Computed values

formula; case; method; remark; grafting energy per additional molecule between grafting densities of 2.61 and 3.49 nm⁻² (negative = favourable) [eV]
rutile TiO₂, clean (110) surface; ordered monolayer of the alcohol C18H38O (R-OH → RO* + H*, R = octadecyl, H* on a surface anion); BEEF-vdW on rev-vdW-DF2 geometries; "not checked against measurements; sensitive to the slab's thickness; a small difference, which magnifies errors; at one density or more, protons moved, so the layer isn't quite the equation's product"; -1.8